PBE gives CoFe2O4 (Fd-3m) (remark: doubtful) a mean distance to the nearest neighbour of 1.929 Å and a mean distance from Co to its 4 nearest neighbours of 1.923 Å.

PBE+D3(BJ) predicts that SnPtS₄ (P2/m, no. 10) has a hole mass (harmonic mean over directions) of 0.485 m_e.

PBE gives the neutral In vacancy (V_{In}) in InGa₂AlO₆ (R3, no. 146) (40 atoms/cell) a calculated widest gap near the Fermi level of 2.838 eV and a calculated gap between filled and empty levels of 0.000 eV.

PBEsol gives a neutral S-on-Hg antisite (S_{Hg}) in HgCd₃S₃Se (P3m1, no. 156) (relative to the pure elements, supercell of 32 atoms) (remark: doubtful: two programs disagree under PBEsol) a defect formation energy of 1.72 eV.

PBE gives Mg₃Hg₃SeS₅ (Cm, no. 8) a calculated band gap of 0.63 eV.

LDA predicts that the (10-11) surface plane of rh-In₂O₃ (film 9.2 angstroms in thickness) (remark: doubtful: it includes the strain energy of another functional's geometry) has a surface energy of 1.69 J/m2.

PBEsol gives the (0 1 0) surface plane of W₃Mo (P2₁/m, no. 11) (film 4.4 angstroms in thickness) a density of states within about 0.2 eV of the Fermi level of 0.998 states/eV per atom.

PBEsol gives the (1 1 0) surface plane of Ti₂GaAl (Pmmm, no. 47) (film 6.9 angstroms in thickness) a density of states within about 0.2 eV of the Fermi level of 1.156 states/eV per atom.